{"formula": "monoclinic AlAgNaBS4", "sg": "C2", "xc": "DSH", "calculated band gap [eV]": 4.1}
{"formula": "orthorhombic PtGeS", "sg": "Pca21", "xc": "LDA", "calculated band gap [eV]": 0.8}
{"formula": "TaNiGa", "case": "(110) film, about 12 Å thick, with Al for the outermost Ga", "xc": "HISS+SOC", "calculated band gap [eV]": 0.0}
{"formula": "rhombohedral Co2VSi3", "sg": "R3m", "xc": "HISS", "calculated band gap [eV]": 0.0}
{"formula": "orthorhombic ordered In0.5Ga0.5P0.5As0.5 (010) surface", "sg": "Pmm2", "case": "t_film = 14.2 Å", "xc": "HSE06", "calculated band gap [eV]": 1.2}
{"formula": "Ti2NbCN2", "sg": "I4/mmm", "xc": "HSE06", "calculated band gap [eV]": 0.0}
{"formula": "orthorhombic ordered In0.5Ga0.5S0.5Se0.5 (100) surface", "sg": "Pmn21", "case": "t_film = 7.7 Å", "xc": "LDA", "calculated band gap [eV]": 1.1}
{"formula": "orthorhombic PbAgI3", "sg": "Cmc21", "case": "freestanding sheet, 1L nanosheet", "xc": "r2SCAN+D3(BJ)", "calculated band gap [eV]": 2.8}